Computed values

Formula; System; Theory; Remark; Result
the reaction AlH2(dmap)* → AlH(dmap)* + H* on Cu(111); dmap: 1-dimethylamino-2-propoxide; RPBE//rev-vdW-DF2; this method puts whole depositions too far uphill; surface reaction energy ΔE, each adsorbate in its own cell -0.23 eV
outward migration of N at the Si-terminated (111) face of C54-phase TiSi₂; axes a < b < c, 1.5 N atoms/nm², from its most stable site up to 2.15 Å deep to that on the surface; r2SCAN+rVV10 + harmonic transition-state theory on rescaled rev-vdW-DF2 geometries and vibrations; "not checked against measurements; the clean surface is partly reconstructed"; "lg(k/s⁻¹) at 200 °C 7.5; lg(k/s⁻¹) at 300 °C 8.5; lg(k/s⁻¹) at 400 °C 9.1"
NH decomposition (NH* → H* + N*) over Mo(110) already covered by 12.5 NH per nm²; 1.12 nm² surface supercell; rev-vdW-DF2; "not checked against measurements; the layer rearranges into a higher form than its reference, and a lower one may exist"; surface reaction energy ΔE, each adsorbate in its own cell -0.20 eV
individual Ta atom on a free-standing 1H-MoS₂ membrane with a hole of one Mo atom and the six S atoms bonded to it; adsorption geometry, 74-atom sheet under periodic boundary conditions; HSE06+rVV10 on r2SCAN+rVV10 geometries; -; "highest occupied eigenvalue aligned to the electrostatic vacuum potential on the atom's side -6.12 eV; bottom empty electronic level, measured from the vacuum level on the side where the atom sits -5.78 eV"
F-43m GaAs containing 6.9×10²⁰ cm⁻³ of S_As defects (3.12% of As sites); neutral dopants in a periodic supercell, undoped r2SCAN lattice parameters, without SOC; r2SCAN; the same calculation in HSE06 missed its lab check; "shift of the absorption onset to higher energy on filling the rigid bands of the undoped host with as many electrons 0.798 eV; rigid-band electron optical effective mass of the undoped host at equal carrier density 0.198 m0; unscreened plasmon energy of the undoped host at matched electron density in the rigid-band approximation (RBA) 2.19 eV"
F on O's site in amorphous In-Ga-Zn oxide (In:Ga:Zn = 1:3:6); at an O site originally bonded to Ga at 1.83 Å, Zn at 1.94 Å, Zn at 1.94 Å, Zn at 2.40 Å, Fermi level at the conduction band minimum, against ½F2 and ½O2; HSE06 (relaxed in HSE06); "a learned potential made the glass; not checked against measurements; one site in one model"; "formation energy of the defect in the +1 charge state -0.46 eV; formation energy of the defect in the -1 charge state 0.75 eV"
product complex of the gas-phase reaction Hf(CH3)2Cp2 + SiH(NH2)3 → HfH(CH3)Cp2 + Si(CH3)(NH2)3; "singlet; second reactant: a molecular model of a hydride on nitride; surface modeled: silicon nitride"; PW6B95-D3(BJ)//ωB97X-D3(BJ); not checked against measurements; enthalpy relative to the separated reactants at 298 K -62.2 kJ/mol
the gas-phase reaction RuO3 → RuO2 + O; -; a collision-limit estimate on r2SCAN-D4//PBE0-D3(BJ) with Lindemann falloff; "not checked against measurements; the program warned about an electronic state; the products need a change of spin"; log k upper limit (base 10, k in s⁻¹) at 300 °C and 100 Pa N₂ -30.2
Si dangling bond (backed by three O) with P in place of the Si near the interface of SiO2 on Si0.75Ge0.25(110) strained to Si; 4.3 Å into the a-SiO₂ from interface 2; HSE06; one site in one model; "M_tot (spin) for charge state 0 0.00 μ_B; d(P–O), shortest bond of the P atom, q = 0 1.594 Å; IAO partial charge on P (charge state 0) 1.32 e"
dissociation step *CCCC → *CCC + *C on the Si-terminated (111) facet of CoSi₂; -; optB88-vdW//rev-vdW-DF2; "not checked against measurements; the surface itself rearranges"; surface reaction energy ΔE, each adsorbate in its own cell 1.35 eV
(101)-oriented alpha-cristobalite SiO₂ with 4.9 surface NH₂ sites per nm²; "band of the Si-N stretch of NH2 bonded to Si (mixed with the motion of the slab's own bonds; rock of NH2 bonded to Si; 2 modes per cell) at the reacting site before the step N-H* + HfCl4 → N-HfCl3* + HCl, 1.6 nm² supercell"; HSE06-D3(BJ); one of several forms of this termination; mean bond distance of the stretching bonds 1.705 Å
nitrogen at the Σ7 (213̄0)[0001] symmetric tilt grain boundary in hcp ruthenium; one solute per 0.61 nm² of boundary area; r2SCAN; "only its sign was checked against measurements; a lower, rearranged form isn't counted; the host has moments that may be an artifact"; "solute-induced change in the work of separation per solute atom in the Rice-Wang model, lowest-energy site on either fracture surface (negative = embrittling) -0.97 eV; segregation-induced change in ideal work of fracture per unit area, solute at its most stable site on either fracture surface -0.25 J m-2"
reaction SiN* → N* + Si* on Si-terminated MnP-type RhSi(011) (axes b < a < c); -; r2SCAN+rVV10//rev-vdW-DF2; not checked against measurements; surface reaction energy ΔE, each adsorbate in its own cell 0.91 eV
AlN; N-site C, lowest formation energy configuration for each q; HSE06; not checked against measurements; "P_min (q = +1, E_F at VBM), lowest principal value of the elastic dipole tensor P_ij (P > 0 for expansion) 1.0 eV; intermediate principal component of the defect elastic dipole in charge state +1, Fermi energy at the valence-band maximum, positive for a defect that expands the host 7.5 eV; largest principal value of the elastic dipole tensor in charge state +1 with the Fermi level at the VBM (positive for lattice expansion) 9.4 eV"
bare Si(100), with buckled dimers (p(2×2)); one impact of a neutral 5 eV H atom, incident along the normal, on a line that passes 1.79 Å from Si at the top and 0.84 Å from Si 1.4 Å below the top, slab at 0 K; r2SCAN molecular dynamics; "the total energy wasn't well conserved; one trajectory, not a mean"; highest recoil energy among the slab's silicon atoms 0.68 eV
low-density a-InGaZnO₄ model with ρ = 5.53 g·cm⁻³; "O atom (neighbours Zn at 1.88 Å (which has 3 O), Ga at 1.89 Å (4 O), Zn at 2.07 Å (4 O), Zn at 2.09 Å (4 O); 2.21 Å from the defect) at an O vacancy (charge +2; the missing O was bonded to 2 Ga and 3 Zn; nearest metals Zn at 2.1 Å, Ga at 2.2 Å, Zn at 2.4 Å, Zn at 2.4 Å and Ga at 2.8 Å)"; r2SCAN with half a core hole; "such values missed their lab check; a learned potential made the glass; includes a lasting rearrangement of the glass"; "O K-edge XANES onset shift (same atom, with defect minus without) -0.12 eV; centre-of-gravity shift of the O K-edge absorption spectrum with respect to the same atom in the defect-free cell -0.23 eV"